Q: What does r2SCAN give for orthorhombic B<sub>3</sub>TaV in No. 63?
A: The incompressibility is 304 GPa.

Q: What does r2SCAN give for orthorhombic IrLaY<sub>2</sub> in No. 62?
A: The formation energy from the elements is -0.57 eV/atom.

Task: estimate the r2SCAN+rVV10 result for the (110) surface of triclinic Au<sub>3</sub>BN<sub>20</sub>O<sub>56</sub> in No. 2.
Answer: surface energy per unit area 0.11 J/m2

Q: What does r2SCAN give for rhombohedral B<sub>2</sub>GeNiO<sub>6</sub> in No. 148?
A: The V/N is 8.6 Å3/atom.

Task: estimate the r2SCAN+U result for triclinic Ca<sub>8</sub>Fe<sub>8</sub>La<sub>8</sub>Mn<sub>7</sub>O<sub>48</sub>Si in No. 1.
Answer: mass per unit volume 5.65 g/cm3 and decomposition energy ΔE<sub>d</sub> (compound minus competing phases) 14 meV atom⁻¹

Q: What does r2SCAN+rVV10 give for the (001) surface of monoclinic CuGe<sub>3</sub>Sc<sub>3</sub> in No. 12?
A: The surface energy per unit area is 1.44 J/m2.

Q: What does r2SCAN give for the (11-20) surface of Zr2Fe12P7 in P-6?
A: The surface energy per unit area is 2.05 J/m2.

Q: What does r2SCAN give for hexagonal TaZn<sub>2</sub> in No. 194?
A: The mass per unit volume is 11.86 g/cm3, the decomposition energy ΔE<sub>d</sub> (compound minus competing phases) is -33 meV atom⁻¹, the E<sub>coh</sub> is 3.79 eV/atom and the DOS(E<sub>F</sub>) is 0.32 per eV per atom.

Q: What does r2SCAN give for tetragonal CeGeSi in No. 109?
A: The incompressibility is 68 GPa.

Q: What does r2SCAN give for the (210) surface of B2 FeV?
A: The work function φ is 4.08 eV.

Task: estimate the r2SCAN result for the (111) surface of tetragonal Co<sub>2</sub>GeMn in No. 123.
Answer: surface energy per unit area 1.81 J/m2

Q: What does LDA give for hexagonal Sn<sub>3</sub>Ti<sub>5</sub> in No. 193?
A: The formation energy from the elements is -0.42 eV/atom.

Q: What does HSE06 give for orthorhombic ordered Ga<sub>0.5</sub>Al<sub>0.5</sub>N in No. 33?
A: The net magnetic moment μ is 0.00 μB/atom.

Task: estimate the HSE06 result for monoclinic CdCu<sub>2</sub>GeS<sub>3</sub>Te in No. 8.
Answer: calculated band gap 1.26 eV

Q: What does RPBE give for the (201) surface of orthorhombic N<sub>4</sub>Sc<sub>3</sub>V in No. 65 (slab: large)?
A: The ΔE_H (RPBE) is 0.07 eV, the ΔE_N (RPBE) is 1.27 eV and the difference in energy of adsorption (H minus N) at the GGA-RPBE level is -1.202 eV.

Task: estimate the r2SCAN result for the (510) surface of monoclinic Ir<sub>3</sub>Ni<sub>7</sub> in No. 12.
Answer: work function φ 5.15 eV